Calculated properties

- monolayer MoS2 capped with amorphous Al2O3, Al atom (bonded to 3 O at 1.71 to 1.86 Å and 1 S at 2.23 Å; bonded to the added S; 2.1 Å into the amorphous Al2O3 from the interface) at S on O's site (charge 0; 1.0 Å into the amorphous Al2O3 from the interface) in a stack: HSE06 on HSE06+D3(BJ) geometries (remark: one small model of the interface) ground-state intrinsic atomic orbital (IAO) charge on the aluminum atom 1.20 e